Simulation summary

formula, symmetry, method, result
NiZn2, No. 62, r²SCAN, closest Ni–Zn contact distance 2.48 Å
Li4Ca(BO3)2, No. 58, r²SCAN, bulk modulus B 86 GPa
AcMnO4, I41/amd, r2SCAN+SOC, orbital contribution to the Mn magnetic moment with spins oriented along the c axis -0.034 μB; μ_orb of Mn (spins ∥ a) -0.029 μB
LaPt4Ga2Al, No. 166, r²SCAN, "absorption cross section per particle volume (C_abs/V) for a small sphere immersed in water, 400 to 700 nm 23 μm²/μm³; absorption cross section per particle volume (C_abs/V) for a small sphere immersed in water, 700 to 1350 nm 3.4 μm²/μm³"